DFT results

Ca4N3Zr [P21/m, No. 11], anion: N
functional: r2SCAN meta-GGA
energy of hydrolysis to NH3: -4.56 eV per H₂O